- lanthanum niobium oxide (LaNbO4) (space group I4_1/a), (010) slab: r2SCAN IP 7.2 eV
- Ag2W2O7 (space group P-1): the study of doping limits (r2SCAN, against HSE06's band edges) n-type doping limit below the conduction band minimum 0.81 eV, E_pin(p-type) − E_VBM 0.57 eV
- CuGe2Sb3 (space group Cc): r2SCAN volumetric mass density 5.73 g/cm³, energy relative to competing phases 68 meV atom⁻¹, cohesion energy 3.15 eV atom⁻¹, N(EF) 0.07 per eV per atom
- Zn2Sn2Sb3P (space group C2): HSE06 enthalpy of formation -0.1 eV atom⁻¹
- copper zinc silicide (Cu7Zn4Si) (space group P-1): r2SCAN volumetric mass density 8.36 g/cm³, energy relative to competing phases 35 meV atom⁻¹, cohesion energy 3.22 eV atom⁻¹, N(EF) 0.24 per eV per atom
- manganese vanadium oxide (Mn2V3O8) (space group Pca2_1), (100) slab, on: cation: r2SCAN+U H2O adsorption energy at a metal or metalloid cation site -0.74 eV, NH3 adsorption energy at a metal or metalloid cation site -0.97 eV, ΔΔE_ads(H2O − NH3) at a metal/metalloid ion site 0.23 eV
- columbite-type NiV2O6 (space group Pbcn): r2SCAN+U+rVV10 computed Eg^dir 2.28 eV
- calcium platinum arsenide (Ca3PtAs2) (space group Pnma): r2SCAN+rVV10 cell volume per atom 24 Å³/atom